Calculated properties

Task: estimate the RPBE on r2SCAN geometries result for vacancy-assisted Cd migration in trigonal Ni₂Al₃ intermetallic in P3̄m1 (from substitutional Cd on the Ni sublattice plus an Ni vacancy, the most stable pair having Cd on an Al site) (remark: the same calculation in r2SCAN missed its lab check; an upper bound).
Answer: activation energy of diffusion at a fixed vacancy concentration 1.87 eV